Relaxed structures from a DFT study of a neutral Al atom on Si's site in clean Si(001)-2×1, strained by +1.5% in its plane

They can include metastable forms and reference structures, such as a clean host or a free molecule. Learned potentials proposed many of the starting structures, and made any amorphous part.

A slab (AlH32Si223, net moment 1 μB), relaxed in r2SCAN+rVV10 with the first 64 atoms held:
256
Lattice="15.6054 0 0 0 15.6054 0 0 0 30" pbc="T T F"
H 1.144 1.951 6
H 2.758 1.951 6
H 5.045 1.951 6
H 6.659 1.951 6
H 8.946 1.951 6
H 10.56 1.951 6
H 12.848 1.951 6
H 14.462 1.951 6
H 1.144 5.852 6
H 2.758 5.852 6
H 5.045 5.852 6
H 6.659 5.852 6
H 8.946 5.852 6
H 10.56 5.852 6
H 12.848 5.852 6
H 14.462 5.852 6
H 1.144 9.753 6
H 2.758 9.753 6
H 5.045 9.753 6
H 6.659 9.753 6
H 8.946 9.753 6
H 10.56 9.753 6
H 12.848 9.753 6
H 14.462 9.753 6
H 1.144 13.655 6
H 2.758 13.655 6
H 5.045 13.655 6
H 6.659 13.655 6
H 8.946 13.655 6
H 10.56 13.655 6
H 12.848 13.655 6
H 14.462 13.655 6
Si 0 1.951 6.955
Si 3.901 1.951 6.955
Si 7.803 1.951 6.955
Si 11.704 1.951 6.955
Si 0 5.852 6.955
Si 3.901 5.852 6.955
Si 7.803 5.852 6.955
Si 11.704 5.852 6.955
Si 0 9.753 6.955
Si 3.901 9.753 6.955
Si 7.803 9.753 6.955
Si 11.704 9.753 6.955
Si 0 13.655 6.955
Si 3.901 13.655 6.955
Si 7.803 13.655 6.955
Si 11.704 13.655 6.955
Si 0 0 8.3
Si 3.901 0 8.3
Si 7.803 0 8.3
Si 11.704 0 8.3
Si 0 3.901 8.3
Si 3.901 3.901 8.3
Si 7.803 3.901 8.3
Si 11.704 3.901 8.3
Si 0 7.803 8.3
Si 3.901 7.803 8.3
Si 7.803 7.803 8.3
Si 11.704 7.803 8.3
Si 0 11.704 8.3
Si 3.901 11.704 8.3
Si 7.803 11.704 8.3
Si 11.704 11.704 8.3
Si 1.951 0 9.64
Si 5.852 0 9.646
Si 9.754 0 9.639
Si 13.655 0 9.646
Si 1.95 3.901 9.639
Si 5.852 3.902 9.646
Si 9.753 3.902 9.638
Si 13.654 3.902 9.646
Si 1.951 7.803 9.639
Si 5.852 7.803 9.646
Si 9.754 7.803 9.638
Si 13.655 7.803 9.646
Si 1.951 11.704 9.639
Si 5.852 11.704 9.646
Si 9.753 11.704 9.638
Si 13.654 11.703 9.646
Si 1.951 1.951 10.98
Si 5.853 1.951 10.992
Si 9.753 1.951 10.978
Si 13.654 1.952 10.992
Si 1.951 5.852 10.979
Si 5.853 5.852 10.993
Si 9.753 5.852 10.978
Si 13.654 5.852 10.992
Si 1.951 9.753 10.979
Si 5.853 9.753 10.992
Si 9.753 9.753 10.978
Si 13.654 9.753 10.992
Si 1.951 13.655 10.981
Si 5.853 13.654 10.992
Si 9.753 13.654 10.978
Si 13.654 13.654 10.992
Si 0.006 1.952 12.329
Si 3.895 1.952 12.329
Si 7.812 1.951 12.329
Si 11.695 1.952 12.329
Si 0.007 5.853 12.328
Si 3.894 5.853 12.329
Si 7.812 5.853 12.329
Si 11.695 5.853 12.329
Si 0.007 9.752 12.328
Si 3.894 9.753 12.329
Si 7.812 9.752 12.329
Si 11.695 9.753 12.329
Si 0.006 13.653 12.329
Si 3.895 13.654 12.329
Si 7.812 13.654 12.329
Si 11.695 13.654 12.329
Si 0.004 0 13.671
Si 3.892 0 13.672
Si 7.814 0 13.672
Si 11.687 0 13.67
Si 0.014 3.904 13.672
Si 3.895 3.903 13.673
Si 7.82 3.902 13.672
Si 11.694 3.903 13.674
Si 0.006 7.802 13.674
Si 3.887 7.803 13.673
Si 7.812 7.802 13.675
Si 11.686 7.803 13.673
Si 0.014 11.701 13.672
Si 3.895 11.703 13.673
Si 7.82 11.702 13.672
Si 11.694 11.703 13.674
Si 1.946 0 15.031
Si 5.854 0 14.993
Si 9.75 0 15.044
Si 13.645 0 14.99
Si 1.955 3.903 15.04
Si 5.859 3.904 14.99
Si 9.757 3.903 15.046
Si 13.658 3.905 14.991
Si 1.947 7.803 15.041
Si 5.848 7.803 14.993
Si 9.749 7.803 15.047
Si 13.646 7.803 14.991
Si 1.955 11.702 15.04
Si 5.859 11.702 14.99
Si 9.757 11.702 15.046
Si 13.658 11.7 14.991
Si 5.859 1.954 16.324
Si 13.652 1.953 16.32
Si 5.854 5.852 16.326
Si 13.648 5.855 16.326
Si 5.854 9.753 16.326
Si 13.648 9.751 16.327
Si 5.859 13.651 16.323
Si 13.652 13.652 16.32
Si 1.951 1.947 16.386
Si 9.754 1.951 16.399
Si 1.952 5.854 16.397
Si 9.751 5.853 16.405
Si 1.952 9.752 16.397
Si 9.751 9.752 16.405
Si 1.951 13.658 16.386
Si 9.754 13.654 16.399
Si 3.939 1.948 17.691
Si 15.568 1.946 17.692
Si 7.769 1.956 17.711
Si 11.743 1.956 17.706
Si 3.942 5.852 17.704
Si 7.762 5.856 17.713
Si 11.739 5.855 17.715
Si 15.564 5.854 17.699
Si 11.739 9.749 17.716
Si 3.942 9.753 17.704
Si 7.762 9.75 17.714
Si 15.564 9.753 17.699
Si 7.769 13.65 17.71
Si 11.743 13.648 17.705
Si 3.939 13.657 17.691
Si 15.568 13.66 17.692
Si 3.984 0 19.034
Si 7.771 0 19.047
Si 11.793 -0.001 19.036
Si 15.575 0 19.043
Si 3.93 3.893 19.035
Si 15.528 3.895 19.029
Si 15.571 7.803 19.045
Si 3.93 11.712 19.035
Si 15.527 11.711 19.029
Si 7.729 3.908 19.06
Si 11.732 3.904 19.06
Si 3.989 7.803 19.05
Si 7.768 7.803 19.065
Si 11.77 7.802 19.068
Si 7.728 11.698 19.06
Si 11.732 11.701 19.06
Si 9.794 -0.001 20.249
Si 1.988 0 20.258
Si 1.916 3.898 20.255
Si 9.726 3.918 20.301
Si 1.983 7.803 20.26
Si 9.771 7.802 20.307
Si 1.916 11.709 20.255
Si 9.726 11.686 20.301
Si 5.876 0 20.502
Si 13.688 0 20.505
Si 5.811 3.891 20.497
Si 13.639 3.888 20.495
Si 5.881 7.803 20.529
Si 13.684 7.803 20.509
Si 5.811 11.714 20.497
Si 13.638 11.717 20.494
Si 9.764 1.939 21.575
Si 1.952 1.951 21.572
Si 1.949 5.849 21.568
Si 9.706 5.863 21.647
Si 9.706 9.74 21.646
Si 1.948 9.758 21.567
Si 1.951 13.656 21.573
Si 9.764 13.664 21.576
Si 5.847 1.945 21.895
Si 13.66 1.947 21.898
Si 5.838 5.824 21.894
Si 13.683 5.834 21.878
Si 5.839 9.782 21.894
Si 13.682 9.771 21.878
Si 5.847 13.66 21.895
Si 13.66 13.658 21.899
Si 3.779 1.848 23.114
Si 11.592 1.833 23.114
Si 0.125 2.05 23.112
Si 7.925 2.014 23.102
Si 0.13 5.739 23.112
Si 3.773 5.947 23.104
Si 11.637 5.896 23.111
Si 3.773 9.66 23.103
Si 11.636 9.711 23.11
Si 0.13 9.863 23.111
Si 0.124 13.553 23.114
Si 7.924 13.59 23.102
Si 3.779 13.76 23.115
Si 11.592 13.774 23.116
Si 7.857 5.693 23.159
Si 7.857 9.912 23.16
Si 1.003 -0.001 23.843
Si 8.822 -0.001 23.834
Si 2.895 3.898 23.843
Si 10.69 3.872 23.836
Si 0.997 7.801 23.834
Si 2.895 11.709 23.842
Si 10.688 11.736 23.837
Al 8.595 7.803 24.056
Si 11.043 7.804 24.343
Si 3.227 0.001 24.53
Si 8.472 3.84 24.506
Si 0.671 3.894 24.534
Si 3.223 7.804 24.507
Si 0.67 11.708 24.533
Si 8.471 11.764 24.509
Si 11.049 0.001 24.554

A slab (AlH32Si223, net moment 1 μB), relaxed in r2SCAN+rVV10 with the first 64 atoms held:
256
Lattice="15.6054 0 0 0 15.6054 0 0 0 30" pbc="T T F"
H 1.144 1.951 6
H 2.758 1.951 6
H 5.045 1.951 6
H 6.659 1.951 6
H 8.946 1.951 6
H 10.56 1.951 6
H 12.848 1.951 6
H 14.462 1.951 6
H 1.144 5.852 6
H 2.758 5.852 6
H 5.045 5.852 6
H 6.659 5.852 6
H 8.946 5.852 6
H 10.56 5.852 6
H 12.848 5.852 6
H 14.462 5.852 6
H 1.144 9.753 6
H 2.758 9.753 6
H 5.045 9.753 6
H 6.659 9.753 6
H 8.946 9.753 6
H 10.56 9.753 6
H 12.848 9.753 6
H 14.462 9.753 6
H 1.144 13.655 6
H 2.758 13.655 6
H 5.045 13.655 6
H 6.659 13.655 6
H 8.946 13.655 6
H 10.56 13.655 6
H 12.848 13.655 6
H 14.462 13.655 6
Si 0 1.951 6.955
Si 3.901 1.951 6.955
Si 7.803 1.951 6.955
Si 11.704 1.951 6.955
Si 0 5.852 6.955
Si 3.901 5.852 6.955
Si 7.803 5.852 6.955
Si 11.704 5.852 6.955
Si 0 9.753 6.955
Si 3.901 9.753 6.955
Si 7.803 9.753 6.955
Si 11.704 9.753 6.955
Si 0 13.655 6.955
Si 3.901 13.655 6.955
Si 7.803 13.655 6.955
Si 11.704 13.655 6.955
Si 0 0 8.3
Si 3.901 0 8.3
Si 7.803 0 8.3
Si 11.704 0 8.3
Si 0 3.901 8.3
Si 3.901 3.901 8.3
Si 7.803 3.901 8.3
Si 11.704 3.901 8.3
Si 0 7.803 8.3
Si 3.901 7.803 8.3
Si 7.803 7.803 8.3
Si 11.704 7.803 8.3
Si 0 11.704 8.3
Si 3.901 11.704 8.3
Si 7.803 11.704 8.3
Si 11.704 11.704 8.3
Si 1.95 0 9.64
Si 5.852 0 9.646
Si 9.753 0 9.639
Si 13.654 0 9.646
Si 1.951 3.901 9.64
Si 5.852 3.902 9.646
Si 9.754 3.902 9.638
Si 13.654 3.902 9.646
Si 1.95 7.803 9.639
Si 5.852 7.803 9.646
Si 9.753 7.803 9.638
Si 13.654 7.803 9.646
Si 1.951 11.704 9.64
Si 5.852 11.703 9.646
Si 9.754 11.704 9.638
Si 13.654 11.703 9.646
Si 1.95 1.951 10.981
Si 5.853 1.951 10.992
Si 9.753 1.951 10.978
Si 13.653 1.952 10.992
Si 1.95 5.852 10.98
Si 5.853 5.852 10.992
Si 9.754 5.852 10.978
Si 13.654 5.852 10.993
Si 1.951 9.753 10.98
Si 5.853 9.753 10.992
Si 9.754 9.753 10.978
Si 13.654 9.753 10.993
Si 1.95 13.655 10.981
Si 5.853 13.654 10.992
Si 9.753 13.654 10.978
Si 13.653 13.654 10.992
Si 0.005 1.952 12.329
Si 3.896 1.952 12.329
Si 7.812 1.952 12.329
Si 11.695 1.951 12.329
Si 0.007 5.852 12.329
Si 3.895 5.853 12.329
Si 7.812 5.852 12.329
Si 11.695 5.853 12.329
Si 0.007 9.753 12.33
Si 3.895 9.752 12.329
Si 7.812 9.753 12.329
Si 11.695 9.753 12.33
Si 0.005 13.653 12.329
Si 3.896 13.654 12.329
Si 7.812 13.653 12.329
Si 11.695 13.654 12.329
Si 0.007 0 13.67
Si 3.897 0 13.671
Si 7.82 0 13.67
Si 11.693 0 13.672
Si 0.006 3.902 13.674
Si 3.889 3.903 13.672
Si 7.813 3.902 13.674
Si 11.687 3.903 13.672
Si 0.014 7.802 13.674
Si 3.896 7.803 13.674
Si 7.821 7.802 13.673
Si 11.695 7.803 13.675
Si 0.006 11.703 13.674
Si 3.889 11.703 13.672
Si 7.813 11.703 13.674
Si 11.687 11.703 13.672
Si 1.951 0 15.029
Si 5.863 0 14.99
Si 9.757 0 15.043
Si 13.652 0 14.994
Si 1.948 3.902 15.039
Si 5.85 3.904 14.991
Si 9.75 3.903 15.046
Si 13.646 3.903 14.991
Si 1.955 7.803 15.04
Si 5.861 7.803 14.992
Si 9.758 7.803 15.047
Si 13.658 7.803 14.993
Si 1.948 11.703 15.039
Si 5.85 11.702 14.991
Si 9.75 11.702 15.046
Si 13.646 11.702 14.991
Si 5.856 1.952 16.321
Si 13.646 1.954 16.325
Si 5.86 5.854 16.327
Si 13.651 5.852 16.327
Si 5.86 9.752 16.327
Si 13.651 9.753 16.326
Si 5.856 13.653 16.321
Si 13.646 13.652 16.325
Si 1.947 1.946 16.384
Si 9.752 1.951 16.399
Si 1.953 5.852 16.395
Si 9.756 5.853 16.404
Si 1.953 9.753 16.395
Si 9.756 9.752 16.405
Si 1.947 13.66 16.384
Si 9.752 13.655 16.399
Si 3.936 1.941 17.687
Si 15.565 1.949 17.692
Si 7.766 1.956 17.707
Si 11.736 1.956 17.713
Si 3.945 5.852 17.7
Si 7.769 5.854 17.716
Si 11.743 5.856 17.716
Si 15.568 5.85 17.699
Si 11.743 9.749 17.716
Si 3.945 9.752 17.7
Si 7.769 9.752 17.716
Si 15.567 9.756 17.699
Si 11.736 13.649 17.713
Si 3.936 13.664 17.687
Si 7.766 13.65 17.708
Si 15.566 13.657 17.692
Si 3.932 0 19.044
Si 7.717 0 19.041
Si 15.523 0 19.034
Si 3.975 3.888 19.022
Si 15.573 3.895 19.037
Si 3.941 7.803 19.049
Si 15.527 7.803 19.037
Si 3.974 11.717 19.022
Si 15.573 11.711 19.037
Si 11.735 0 19.051
Si 7.777 3.903 19.062
Si 11.774 3.907 19.062
Si 7.739 7.803 19.066
Si 11.738 7.803 19.068
Si 7.777 11.702 19.062
Si 11.774 11.698 19.063
Si 1.914 0 20.258
Si 9.714 0.001 20.26
Si 1.984 3.896 20.252
Si 9.782 3.919 20.311
Si 1.92 7.803 20.258
Si 9.732 7.803 20.311
Si 1.983 11.709 20.252
Si 9.782 11.687 20.311
Si 5.821 0 20.508
Si 13.631 0 20.503
Si 5.862 3.879 20.483
Si 13.691 3.894 20.501
Si 5.832 7.802 20.514
Si 13.642 7.802 20.511
Si 5.862 11.727 20.483
Si 13.691 11.712 20.501
Si 1.953 1.95 21.572
Si 9.753 1.942 21.59
Si 1.951 5.847 21.564
Si 1.951 9.758 21.565
Si 1.953 13.655 21.572
Si 9.753 13.665 21.59
Si 9.777 5.87 21.654
Si 9.777 9.736 21.655
Si 5.853 1.946 21.903
Si 13.664 1.945 21.895
Si 5.816 5.817 21.863
Si 13.673 5.838 21.886
Si 5.816 9.788 21.863
Si 13.673 9.767 21.886
Si 5.853 13.659 21.903
Si 13.664 13.66 21.895
Si 0.125 1.846 23.113
Si 7.919 1.807 23.133
Si 11.599 2.035 23.116
Si 3.78 2.051 23.114
Si 3.77 5.737 23.104
Si 7.836 5.781 23.123
Si 11.639 5.799 23.135
Si 0.129 5.947 23.101
Si 0.129 9.657 23.102
Si 7.835 9.823 23.123
Si 11.639 9.806 23.135
Si 3.77 9.87 23.105
Si 3.78 13.555 23.113
Si 11.598 13.572 23.115
Si 0.126 13.758 23.113
Si 7.92 13.798 23.133
Si 2.9 0.001 23.842
Si 8.852 3.819 23.811
Si 1.005 3.897 23.84
Si 2.913 7.804 23.824
Si 1.005 11.707 23.841
Si 8.85 11.785 23.81
Si 10.709 0.001 23.86
Al 8.809 7.802 24.026
Si 11.217 7.803 24.298
Si 0.676 -0.001 24.528
Si 3.229 3.897 24.531
Si 11.067 3.903 24.492
Si 0.69 7.802 24.501
Si 3.23 11.71 24.532
Si 11.065 11.703 24.489
Si 8.475 0 24.575

A slab (AlH32Si223, net moment 1 μB), relaxed in r2SCAN+rVV10 with the first 64 atoms held:
256
Lattice="15.6054 0 0 0 15.6054 0 0 0 30" pbc="T T F"
H 1.144 1.951 6
H 2.758 1.951 6
H 5.045 1.951 6
H 6.659 1.951 6
H 8.946 1.951 6
H 10.56 1.951 6
H 12.848 1.951 6
H 14.462 1.951 6
H 1.144 5.852 6
H 2.758 5.852 6
H 5.045 5.852 6
H 6.659 5.852 6
H 8.946 5.852 6
H 10.56 5.852 6
H 12.848 5.852 6
H 14.462 5.852 6
H 1.144 9.753 6
H 2.758 9.753 6
H 5.045 9.753 6
H 6.659 9.753 6
H 8.946 9.753 6
H 10.56 9.753 6
H 12.848 9.753 6
H 14.462 9.753 6
H 1.144 13.655 6
H 2.758 13.655 6
H 5.045 13.655 6
H 6.659 13.655 6
H 8.946 13.655 6
H 10.56 13.655 6
H 12.848 13.655 6
H 14.462 13.655 6
Si 0 1.951 6.955
Si 3.901 1.951 6.955
Si 7.803 1.951 6.955
Si 11.704 1.951 6.955
Si 0 5.852 6.955
Si 3.901 5.852 6.955
Si 7.803 5.852 6.955
Si 11.704 5.852 6.955
Si 0 9.753 6.955
Si 3.901 9.753 6.955
Si 7.803 9.753 6.955
Si 11.704 9.753 6.955
Si 0 13.655 6.955
Si 3.901 13.655 6.955
Si 7.803 13.655 6.955
Si 11.704 13.655 6.955
Si 0 0 8.3
Si 3.901 0 8.3
Si 7.803 0 8.3
Si 11.704 0 8.3
Si 0 3.901 8.3
Si 3.901 3.901 8.3
Si 7.803 3.901 8.3
Si 11.704 3.901 8.3
Si 0 7.803 8.3
Si 3.901 7.803 8.3
Si 7.803 7.803 8.3
Si 11.704 7.803 8.3
Si 0 11.704 8.3
Si 3.901 11.704 8.3
Si 7.803 11.704 8.3
Si 11.704 11.704 8.3
Si 1.95 -0.001 9.641
Si 5.852 0 9.646
Si 9.753 0 9.639
Si 13.654 0 9.646
Si 1.951 3.902 9.639
Si 5.852 3.902 9.646
Si 9.754 3.902 9.639
Si 13.655 3.902 9.646
Si 1.951 7.802 9.639
Si 5.852 7.802 9.646
Si 9.753 7.802 9.638
Si 13.654 7.803 9.646
Si 1.951 11.704 9.639
Si 5.853 11.704 9.646
Si 9.754 11.704 9.638
Si 13.654 11.704 9.646
Si 1.951 1.951 10.979
Si 5.853 1.951 10.992
Si 9.753 1.951 10.978
Si 13.654 1.951 10.992
Si 1.951 5.852 10.98
Si 5.853 5.853 10.993
Si 9.753 5.852 10.979
Si 13.654 5.853 10.993
Si 1.952 9.753 10.978
Si 5.854 9.753 10.991
Si 9.753 9.753 10.977
Si 13.654 9.753 10.992
Si 1.951 13.652 10.982
Si 5.853 13.655 10.993
Si 9.753 13.654 10.979
Si 13.653 13.655 10.992
Si 0.008 1.952 12.328
Si 3.894 1.952 12.328
Si 7.812 1.952 12.33
Si 11.695 1.951 12.329
Si 0.007 5.853 12.33
Si 3.895 5.854 12.33
Si 7.812 5.852 12.33
Si 11.694 5.853 12.329
Si 0.008 9.753 12.325
Si 3.896 9.753 12.327
Si 7.812 9.753 12.328
Si 11.694 9.752 12.328
Si 0.005 13.652 12.33
Si 3.897 13.655 12.331
Si 7.812 13.654 12.331
Si 11.693 13.654 12.33
Si 0.017 -0.001 13.669
Si 3.896 0.002 13.673
Si 7.82 0.001 13.672
Si 11.694 0 13.673
Si 0.006 3.902 13.673
Si 3.888 3.903 13.672
Si 7.811 3.902 13.675
Si 11.686 3.903 13.672
Si 0.014 7.805 13.671
Si 3.895 7.805 13.674
Si 7.82 7.803 13.673
Si 11.693 7.804 13.675
Si 0.003 11.699 13.673
Si 3.892 11.701 13.673
Si 7.813 11.701 13.674
Si 11.684 11.701 13.672
Si 1.956 0.004 15.039
Si 5.861 0.003 14.991
Si 9.757 0.001 15.045
Si 1.947 3.907 15.039
Si 5.848 3.904 14.992
Si 9.749 3.903 15.046
Si 13.645 3.901 14.99
Si 1.954 7.81 15.039
Si 5.86 7.804 14.992
Si 9.756 7.802 15.048
Si 13.658 7.803 14.989
Si 1.947 11.708 15.032
Si 5.853 11.698 14.996
Si 9.748 11.698 15.048
Si 13.641 11.69 14.993
Si 13.661 15.6 14.984
Si 13.653 1.945 16.316
Si 5.857 1.954 16.326
Si 5.853 5.855 16.325
Si 13.652 5.854 16.32
Si 5.861 9.747 16.336
Si 13.635 9.741 16.338
Si 13.66 13.646 16.312
Si 5.856 13.654 16.319
Si 1.953 1.957 16.392
Si 9.753 1.953 16.403
Si 1.951 5.86 16.391
Si 9.75 5.853 16.404
Si 9.749 9.748 16.411
Si 1.947 9.765 16.389
Si 1.958 13.657 16.388
Si 9.755 13.652 16.396
Si 11.747 1.94 17.703
Si 3.942 1.964 17.699
Si 7.766 1.962 17.715
Si 15.565 1.955 17.693
Si 3.938 5.87 17.7
Si 7.76 5.853 17.712
Si 11.744 5.851 17.706
Si 15.566 5.858 17.695
Si 7.77 9.74 17.733
Si 11.723 9.725 17.739
Si 3.935 9.773 17.695
Si 15.561 9.763 17.694
Si 11.752 13.639 17.69
Si 3.946 13.666 17.698
Si 7.764 13.652 17.702
Si 15.574 13.651 17.688
Si 3.941 0.013 19.039
Si 7.725 0 19.042
Si 3.986 3.919 19.037
Si 11.798 3.898 19.034
Si 15.576 3.906 19.038
Si 3.918 7.831 19.035
Si 15.515 7.814 19.027
Si 3.989 11.72 19.044
Si 11.786 11.698 19.048
Si 15.576 11.71 19.045
Si 11.75 15.582 19.034
Si 15.538 15.602 19.022
Si 7.771 3.913 19.068
Si 7.715 7.781 19.086
Si 11.695 7.763 19.103
Si 7.77 11.706 19.056
Si 9.735 15.54 20.248
Si 1.925 0.008 20.253
Si 1.984 3.91 20.254
Si 9.81 3.868 20.259
Si 1.903 7.821 20.251
Si 1.989 11.712 20.262
Si 9.786 11.666 20.268
Si 9.682 7.681 20.375
Si 5.826 0.025 20.504
Si 5.867 3.945 20.516
Si 13.69 3.913 20.503
Si 5.786 7.828 20.507
Si 13.63 7.814 20.501
Si 5.883 11.727 20.52
Si 13.688 11.711 20.507
Si 13.647 15.591 20.481
Si 9.765 1.896 21.514
Si 1.965 1.959 21.569
Si 1.916 5.867 21.555
Si 9.752 9.707 21.577
Si 1.951 9.763 21.58
Si 9.756 13.609 21.605
Si 1.956 13.666 21.569
Si 9.756 5.673 21.754
Si 13.708 1.938 21.853
Si 5.86 1.985 21.884
Si 5.776 5.902 21.902
Si 13.7 5.875 21.894
Si 5.857 9.78 21.911
Si 13.659 9.762 21.894
Si 5.854 13.69 21.905
Si 13.668 13.662 21.898
Si 7.967 1.969 23.028
Si 11.638 1.96 23.022
Si 0.141 1.847 23.106
Si 3.794 2.074 23.112
Si 3.721 5.778 23.077
Si 0.13 5.975 23.118
Si 0.119 9.662 23.117
Si 7.952 9.805 23.11
Si 3.782 9.874 23.125
Si 11.586 9.856 23.092
Si 11.606 13.542 23.131
Si 3.781 13.577 23.112
Si 0.132 13.767 23.111
Si 11.688 5.848 23.158
Si 7.906 13.88 23.154
Al 7.73 6.207 23.378
Si 2.906 0.025 23.841
Si 0.997 3.911 23.831
Si 2.879 7.83 23.845
Si 1.002 11.713 23.842
Si 8.828 11.86 23.814
Si 10.691 15.582 23.83
Si 8.664 4.068 23.871
Si 10.686 7.855 23.898
Si 10.967 3.881 24.199
Si 0.68 0.008 24.532
Si 8.472 0.145 24.514
Si 3.218 3.929 24.503
Si 0.657 7.822 24.541
Si 3.227 11.727 24.526
Si 11.048 11.701 24.54
Si 8.528 8.096 24.671
